| crystal | space group | method | E_form [eV per atom] |
|---|---|---|---|
| AuRb3Cl2 | P6_3/mcm | r2SCAN+rVV10 | -1.55 |